First-principles data

* rhombohedral Ba2GaWO6 in R-3m: r2SCAN+U avg. Bader vol. (Ba) 21.9 Å^3, avg. Bader vol. (Ga) 7.1 Å^3, avg. Bader vol. (W) 9.4 Å^3, avg. Bader vol. (O) 12.8 Å^3
* LiPdAlF$_{6}$ (lithium palladium aluminum fluoride) in P-31c: r2SCAN avg. Bader vol. (Li) 2.8 Å^3, avg. Bader vol. (Pd) 14.7 Å^3, avg. Bader vol. (Al) 3.0 Å^3, avg. Bader vol. (F) 12.9 Å^3
* LaRuSi$_{2}$ (lanthanum ruthenium silicide) in P2$_{1}$/m: r2SCAN avg. Bader vol. (La) 21.3 Å^3, avg. Bader vol. (Ru) 20.3 Å^3, avg. Bader vol. (Si) 17.5 Å^3
* TmPtSn intermetallic in P-62m: r2SCAN avg. Bader vol. (Tm) 15.2 Å^3, avg. Bader vol. (Pt) 26.2 Å^3, avg. Bader vol. (Sn) 21.6 Å^3
* Li4Ni3Fe(PO4)4 in Pm: r2SCAN+U avg. Bader vol. (Li) 3.0 Å^3, avg. Bader vol. (Ni) 9.2 Å^3, avg. Bader vol. (Fe) 9.8 Å^3, avg. Bader vol. (P) 2.8 Å^3, avg. Bader vol. (O) 13.6 Å^3
* KLi$_{3}$Pa$_{4}$O$_{12}$ (potassium lithium protactinium oxide) in Im-3: r2SCAN avg. Bader vol. (K) 16.2 Å^3, avg. Bader vol. (Li) 3.7 Å^3, avg. Bader vol. (Pa) 15.7 Å^3, avg. Bader vol. (O) 15.5 Å^3
* Mg$_{3}$HfRh$_{4}$ intermetallic in R-3m: r2SCAN avg. Bader vol. (Mg) 5.2 Å^3, avg. Bader vol. (Hf) 12.7 Å^3, avg. Bader vol. (Rh) 23.6 Å^3
* Li$_{2}$Sr$_{8}$B$_{20}$O$_{36}$(B$_{2}$O$_{5}$)(OH)$_{2}$ in P-1: r2SCAN avg. Bader vol. (Li) 2.9 Å^3, avg. Bader vol. (Sr) 16.8 Å^3, avg. Bader vol. (H) 3.4 Å^3, avg. Bader vol. (B) 1.3 Å^3, avg. Bader vol. (O) 14.4 Å^3